At the HSE06 level, the (112̄0) surface of PtB (#164) (9.2 Å thick) shows a D(E) averaged from about 0.2 eV below to about 0.2 eV above E_F of 0.193 states/eV per atom.
According to N12-SX, the (11-20) surface of Rb4SeTe (R-3m) (11.6 Å film) has a calculated band gap E_g of 2.27 eV.
According to HSE06, a sheet of CaMnCl₆ has a VBM depth below vacuum of 8.72 eV.
At the TM level, the (100) surface of MgRu₂Sn₂ (#127) (11.2 Å thick) (remark: doubtful: it includes the strain energy of another functional's geometry) shows a surface formation energy of 2.06 J/m².
At the HSE06 level, Bi replacing Ge (Bi_{Ge}) (site 1 of 2) in YGe₂NbO₈ (#119) (1 of 6 replaced) shows a calculated energy of the lowest unoccupied state relative to the highest occupied state of 0.000 eV.
At the PBEsol level, a neutral Au antisite on the Si site (Au_{Si}) in YAuSi (#194) (relative to the pure elements, supercell of 24 atoms) shows an E_f of 0.84 eV.
According to r²SCAN, Zn replacing Pd (Zn_{Pd}) (11-fold site) in Ca₂Pd₆Ga (#12) (1 of 24 replaced) has an energy of substitution of -0.17 eV.
According to BEEF-vdW, As₄Se₃SBr₄ (#8) has a hole effective mass m_h* harmonically averaged over directions of 1.408 m_e and a ΔE_mix vs. P21/m AsSBr and P21/m AsSeBr of 1.308 meV per atom.
At the r²SCAN+SOC level, the (001) surface of SrPd₂Sb (#62) (9.5 Å thick) shows a WF of 3.54 eV.
According to optB88-vdW, CuNiIrS4 (Imma) has a D(E) averaged from about 0.4 eV below to about 0.4 eV above E_F of 0.511 states/eV per atom.
According to HSE06, the (112̄0) surface of Ge₃Si₂C (#156) (3.7 Å thick) has a calculated band gap E_g of 0.95 eV.
According to BEEF-vdW, the (110) surface of Sc₅IrZn₄ (#123) (9.3 Å thick) (remark: doubtful: it includes the strain energy of another functional's geometry) has a surface formation energy of 1.34 J/m².
At the PET-OMat-S (machine-learned potential) level, P replacing As (P_{As}) in BaNbNiAs₂ (#119) (1 of 10 replaced) shows an energy of substitution of -0.39 eV.
At the r²SCAN level, CsCl-type YAl shows a D(E) averaged from about 0.4 eV below to about 0.4 eV above E_F of 0.366 states/eV per atom.
At the HSE06 level, KIrS₂ (#164) shows a calculated E_g (direct) of 2.549 eV.
At the HSE06 level, the (112̄0) surface of KRhF₆ (#166) (7.5 Å thick) (remark: doubtful: this k-mesh is coarse for a metal) shows a CBM depth below vacuum of 7.80 eV.
According to M06-SX, Ba4Hg2As3P (Cm) (remark: doubtful: it includes the strain energy of another functional's geometry) has a ΔE_mix vs. Cmc21 Ba₂HgAs₂ and Cmc21 Ba₂HgP₂ of -1.108 meV per atom.
At the HSE06 level, the (100) surface of ordered Hf₀.₂₅Zr₀.₅Ti₀.₂₅O₂ (#44) (10.1 Å thick) (remark: doubtful: it includes the strain energy of another functional's geometry) shows a surface formation energy of 1.03 J/m².
At the WC level, Cl replacing I (Cl_{I}) (site 1 of 2) in a sheet of ZrI₂ (1 of 24 replaced) (remark: doubtful) shows a CBM depth below vacuum of 3.48 eV.
At the r²SCAN level, the (010) surface of TiCoNi₄Al₄ (#8) (6.1 Å thick) shows a WF of 4.74 eV.
At the MACE-MPA-0 (machine-learned potential) level, Ta₅Ni₈ (#166) shows a stiffness matrix element C44 of 49.19 GPa, a ν_H of 0.336, a longitudinal sound velocity v_l (polycrystalline) of 4.747 km s⁻¹, a polycrystalline transverse sound velocity of 2.360 km s⁻¹ and a Debye temperature derived from elastic moduli of 330.0 K.
According to SevenNet-0 (machine-learned potential), In₂MnNiO₆ (#14) has a cell volume per atom of 10.9 Å³/atom.
According to HSE06, Mn replacing Cu (Mn_{Cu}) (site 4 of 5) in Pt₆Cu₅ (#1) (1 of 15 replaced) has a D(E) averaged from about 0.4 eV below to about 0.4 eV above E_F of 0.430 states/eV per atom, a spin polarisation near the Fermi level of -1.45 %, a total magnetization of the cell of 5.293 μ_B and a maximum site-projected spin moment of 4.353 μ_B.
According to r²SCAN, the (100) surface of In3Se2 (Fdd2) (9.1 Å film) has a WF of 4.42 eV.